First-principles data

## In2TiO5 [Cmcm]
r2SCAN meta-GGA results
crystallographic density D_x: 5.561 g cm⁻³
⟨d_NN⟩: 1.980 Å
a: 3.903 Å
unit-cell parameter b: 10.61 Å
c lattice constant: 10.31 Å
average distance from the In site to its 6 nearest neighbors: 2.180 Å
experimental value: In2TiO5 (Pnma): density = 6.25 g/cm³ (measured density)

## BaPt3O6 [#65]
DFT (PBEsol) results
heat of formation: -1.03 eV atom⁻¹